First-principles data

## SnGe2SiTe8 (P-4)
SCAN+rVV10 results
remark: doubtful: it includes the strain energy of another functional's geometry
E_form: 0.00 eV/atom

## monoclinic InAt₃ (C2/m)
PET-MAD-S 1.6+D3(BJ) (machine-learned potential) results
E_form: -0.64 eV/atom

## tetragonal LaIrGa₃ (I4mm)
DFT (PBEsol) results
E_form: -0.66 eV/atom

## rhombohedral CoNiSn₄ (R3̄m)
PET-OMat-S (machine-learned potential) results
E_form: -0.13 eV/atom

## orthorhombic CaTi₂In₂Ga₂ (Imm2)
r²SCAN+SOC results
E_form: -0.39 eV/atom

## tetragonal PbSnO₃ (lead metastannate) (I4/mcm)
optB88-vdW results
E_form: -1.52 eV/atom

## TaNb2VN4 (P-6m2)
MACE-MPA-0 (machine-learned potential) results
E_form: -1.01 eV/atom

## ilmenite-type magnesium metagermanate (R3̄)
RPA@r²SCAN results
E_form: -2.41 eV/atom
experimental value: MgGeO3 (phase not stated): formation enthalpy -1208.3 kJ/mol, or -2.5046 eV/atom (298 K)